formula	symmetry	case	method	remark	result
Ba16Sr7PtU8O48	I4/mmm	-	HSE	-	density 6.71 g/cm³; energy above competing phases 81 meV/atom
CaRu2O6	P-31m	-	r2SCAN+rVV10	-	volume 12.5 Å³/atom
NaTi2TaN4	R3m	-	r²SCAN	-	formation energy -1.46 eV/atom
LaTiN2	P4/nmm	(103) surface	GGA-PBEsol	perhaps lowered by a distortion	surface energy 1.26 J/m2
LiNiIrSi	F-43m	-	r²SCAN	-	formation energy -0.62 eV/atom
Sn2GeO6(20-1) surface	P21/c	-	r²SCAN	-	surface energy 1.49 J/m2
Sc5Hf3N8	R-3m	-	r²SCAN	-	shear modulus 182 GPa; Young's modulus 435 GPa
TlCu3S2	C2/m	(001) surface	learned potential, on a structure that it relaxed and DFT didn't	-	adsorption energy of CO by a learned potential, on a structure that it relaxed and DFT didn't -0.20 eV